Computed values

compound, space group, case, method, calculated electronic band gap [eV]
WMoSTe3, No. 11, "sheet, number of layers: 1", DFT-HSE06, 1.61